Computed values

crystal; case; functional; remark; result
one-layer AgInP2Se6 sheet adopting the CuInP2S6 structure; high-symmetry nonpolar form, at the FE lattice parameters; LDA; not checked against measurements; ΔE relative to the polar state 1.87 meV per 10-atom cell
one-layer CuSbP2Se6 sheet adopting the CuInP2S6 structure; in a form with the mobile ion in the middle plane, moved towards the other metal, on the polar form's lattice; r2SCAN; not checked against measurements; ΔE relative to the polar state 39.82 meV per 10-atom cell
a CuInP2S6-type monolayer of CuLaP2S6; in a form with the mobile ion in the middle plane, moved towards the phosphorus, on the polar form's lattice; PBEsol; not checked against measurements; ΔE relative to the polar state 214.40 meV per 10-atom cell
one-layer CuSbP2S6 sheet adopting the CuInP2S6 structure; lowest form kept from a search in a 2×1 cell, on the polar form's lattice, space group P21; r2SCAN+rVV10; "not checked against measurements; only roughly relaxed, and may have returned to the polar or another known form"; "ΔE relative to the polar state -3 meV per 10-atom cell; magnitude of ΔV across it 0.00 V; thickness between the outermost atomic planes 3.86 angstrom"
a CuInP2S6-type monolayer of AgLaP2S6; in a form with no polar shift, on the polar form's lattice; r2SCAN; not checked against measurements; ΔE relative to the polar state 105.02 meV per 10-atom cell
one-layer CuInP2Se6 sheet adopting the CuInP2S6 structure; at +1% biaxial strain, in a form with the mobile ion in the middle plane, moved towards the phosphorus, on the polar form's lattice; r2SCAN; not checked against measurements; ΔE relative to the polar state 176.47 meV per 10-atom cell
one-layer CuGaP2S6 sheet adopting the CuInP2S6 structure; high-symmetry nonpolar form, at the FE lattice parameters; LDA; not checked against measurements; ΔE relative to the polar state 165.51 meV per 10-atom cell